Q: What does r²SCAN+rVV10 give for the ZnGeAs2 (100)/BeTe (100) interface, coincidence cell 2?
A: The distance between the closest film and substrate atoms is 2.24 angstrom.

Task: estimate the DFT (r2SCAN) result for crystalline MoAlC2/a-HfO2 (remark: a learned potential made the glass; this method failed its lab check).
Answer: WF_eff 3.818 eV

Q: What does HSE06+SOC give for In0.5Al0.125Ga0.375P/Zn0.875Mg0.125Se0.75Te0.25 on GaAs(110)?
A: The hole barrier from In0.5Al0.125Ga0.375P into Zn0.875Mg0.125Se0.75Te0.25 is 0.010 eV, the computed Eg(In0.5Al0.125Ga0.375P) is 2.082 eV and the computed Eg(Zn0.875Mg0.125Se0.75Te0.25) is 2.002 eV.

Task: estimate the r²SCAN+rVV10 result for the PtCoO2 (0001)/Ag2GeO3 (001) interface.
Answer: shortest nearest-neighbor distance across the interface 1.99 angstrom and interface dipole potential -0.30 eV

Q: What does r²SCAN+rVV10 give for Fm-3m ZrN(100) on Fm-3m KI(100)?
A: The shortest nearest-neighbor distance across the interface is 3.28 angstrom and the interface dipole potential is 0.60 eV.

Q: What does DFT (r2SCAN) give for crystalline Ni/a-HfSiO4, with 4.5 interfacial O atoms per nm² (remark: a learned potential made the glass)?
A: The Φm,vac (separated metal slab) is 6.007 eV and the ideal work of separation with unrelaxed surfaces is 1.489 J m-2.

Task: estimate the r²SCAN with hybrid band edges result for the a-Hf0.9Dy0.1O1.95/4H-SiC heterojunction (remark: a learned potential made the glass; this method failed a lab check: barrier for electrons; 4f levels left out).
Answer: ΔEc (Hf0.9Dy0.1O1.95 relative to 4H-SiC) 0.752 eV

Task: estimate the r²SCAN+rVV10 result for Fm-3m NiO(100) on Fm-3m CaSe(100).
Answer: work of separation 0.69 J m-2, shortest nearest-neighbor distance across the interface 2.72 angstrom and interface dipole potential -0.30 eV